{"formula": "Be2Hg3Se5", "sg": "R3m", "xc": "GGA-PBEsol", "remark": "without LO-TO splitting", "ω_max(Γ) [cm⁻¹]": 545}
{"formula": "AlCuNi", "sg": "Cmcm", "case": "-2.4% biaxial strain in the (010) plane", "xc": "PET-OMat-S (machine-learned potential)", "remark": "without LO-TO splitting", "ω_max(Γ) [cm⁻¹]": 369}